Calculated properties

Compound  Symmetry  Case  Functional  Remark  Result
diamond-cubic Ge  -  Ga_Ge-C_Ge complex, at the measured lattice, charge -1, atom: C with 3 Ge at 2.07 to 2.08 Å and 1 Ga at 2.09 Å, part of the defect  r2SCAN  -  Bader charge of C (ground state) -1.22 e
bixbyite In2O3  Ia-3  vanadium (V, which isn't a vacancy) on In's site, charge 0, spin 1, on the In site with 6 O at a mean 2.19 Å, about C2 symmetry, nucleus: V with 6 O at 2.02 to 2.15 Å, part of the defect and with the most spin  r2SCAN on HSE06 geometries  -  net spin on the atom (in its Voronoi cell) 1.867 electrons
bare tetragonal SrTiO3(001), SrO-ended  -  ordered monolayer of the sulfonic acid C18H38O3S (R-SO3H → RSO3* + H*, R = octadecyl, H* on a surface anion), 4.95 molecules per nm², 3 per cell  r2SCAN+rVV10 on rev-vdW-DF2 geometries  not checked against measurements  reaction energy per molecule (from the uncoated surface and the gas, negative if favourable) -4.21 eV
gaseous AcOnBu  -  name: butyl acetate  ωB97M-V//ωB97X-D3(BJ)  the ion is at best metastable  O 2p share of the extra electron's orbital in the fragmented anion 70 %; C 2p share of the extra electron's orbital in the fragmented anion 25 %; root-mean-square radius of the extra electron's orbital in the fragmented anion 2.1 Å
gaseous AlCl2(OH)  -  name: dichloro(hydroxo)aluminium  G0W0@ωB97X-D3(BJ)//ωB97X-D3(BJ)  not checked against measurements  binding energy of occupied level 2 (counted from the highest, with levels of like energy grouped) 12.4 eV; binding energy of occupied level 3 (counted from the highest, with levels of like energy grouped) 12.6 eV; binding energy of occupied level 4 (counted from the highest, with levels of like energy grouped) 12.7 eV; binding energy of occupied level 5 (counted from the highest, with levels of like energy grouped) 13.3 eV; binding energy of occupied level 6 (counted from the highest, with levels of like energy grouped) 13.3 eV; binding energy of occupied level 7 (counted from the highest, with levels of like energy grouped) 14.0 eV
surface formed by adsorbing HCl on bare Cu2O(111) at an areal density of 0.8 nm⁻²  -  reaction HCl(g) → HCl(surface, split or whole), in-plane supercell area: 1.24 nm2  r2SCAN+rVV10  not checked against measurements; a rebuilt layer, which a real surface needn't reach; its electronic state is in doubt  mean reaction energy (from zero up to this coverage) -2.22 eV
(100)-oriented NiSi surface  Pnma, #62  MnP-type structure, axes b < a < c, 15.3 Å slab, with a stepped cut in a cell of 6.49 × 6.49 Å at 118°, on one of the slab's two faces, for the outermost Ni atom  r2SCAN  may depend on the slab's thickness  Bader charge -0.37 e; shortest Ni-Si distance 2.277 Å
clean InP(110)  -  etch step XeF2(g) → 2 F (each on 1 In) + Xe (near the surface, with no covalent bond to it) (XeF2 breaking its Xe-F bond), in-plane supercell area: 1.47 nm2  rev-vdW-DF2//r2SCAN+rVV10  not checked against measurements  adsorption energy before reaction (negative if bound) -0.59 eV; reaction energy (from the separated reactants to the product) -3.28 eV